RPBE run on rock-salt ScN [Fm-3m], (110) surface, 8.0 Å film finished: E_vac − EF = 2.99 eV
DFT-PBEsol run on (110) Ca2Ti2MnO8 surface [C2/m, #12], slab thickness = 15.6 Å finished: surface energy = 0.96 J m⁻²
DFT (LDA) run on PtSSe [P3m1, #156] finished: Fermi-surface average of vF = 3.561 10⁵ m/s
HSE06@PBE run on (110) rock-salt MgO surface, slab thickness = 6.0 Å finished: EA = 2.45 eV; vs observed: MgO (Fm-3m): electron affinity 1 eV